DFT results

ordered RbZnAs0.5P0.5 in P-6m2, Ba_{Rb} center, under the most favorable growth conditions for the defect by r2SCAN+rVV10 with HSE06 band edges → formation energy for E_F in the middle of the band gap 0.45 eV
Ge3Sb2O9 in P63/m, V_{O} center, 6h site at (0.26, 0.19, 0.25), under the most favorable growth conditions for the defect by r2SCAN+rVV10 with HSE06 band edges (remark: From another starting structure this defect rearranged the whole cell, so a lower form exists, its energies are upper limits, and its levels may be wrong) → formation energy for E_F in the middle of the band gap 0.99 eV
ZrO2 in Pca21, interstitial Li, in the growth that favours it most by r2SCAN with HSE06 band edges (remark: further charges may be stable) → formation energy for E_F in the middle of the band gap -0.06 eV
Zn3In2Se6 in R3, Se_{Zn} center, under the most favorable growth conditions for the defect by r2SCAN+rVV10 with HSE06 band edges (remark: further charges may be stable) → formation energy for E_F in the middle of the band gap 1.35 eV
Mg2NbN3 in C2/c, O on N's site, site 4e at 0 0.1 0.25, in the growth that favours it most by r2SCAN with HSE06 band edges (remark: further charges may be stable) → formation energy for E_F in the middle of the band gap 0.24 eV
alpha-SnO in P4/nmm, F_{O} center, under the most favorable growth conditions for the defect by r2SCAN+rVV10 with HSE06 band edges (remark: further charges may be stable) → formation energy for E_F in the middle of the band gap 0.42 eV
luzonite-type In₀.₇₅Ga₀.₂₅As in P4̄3m, Nd substitutional on In, in the growth that favours it most by r2SCAN+rVV10 with HSE06 band edges → formation energy for E_F in the middle of the band gap 2.13 eV
ordered BeTe0.75Se0.25 in P-4m2, N_{Se} center, under the most favorable growth conditions for the defect by r2SCAN with HSE06 band edges → formation energy for E_F in the middle of the band gap 1.50 eV
CaAl2Si2-type BaCd2As2 in P-3m1, As on Cd's site, in the growth that favours it most by r2SCAN+rVV10 with HSE06 band edges (remark: further charges may be stable) → formation energy for E_F in the middle of the band gap 1.26 eV
Ti2Ir2BiAs in Pm, Se on As's site, site 1b at 0.62 0.5 0.39, in the growth that favours it most by r2SCAN with HSE06 band edges (remark: further charges may be stable) → formation energy for E_F in the middle of the band gap 1.28 eV
Ca5Si2O8(CO3) in P21/c, V_{Ca} center, 4e site at (0.33, 0.01, 0.13), most favorable growth conditions for the defect by r2SCAN with HSE06 band edges (remark: further charges may be stable) → formation energy for E_F in the middle of the band gap -0.30 eV
CuBSeS in Cc, Cu vacancy, in the growth that favours it most by r2SCAN with HSE06 band edges → formation energy for E_F in the middle of the band gap -0.61 eV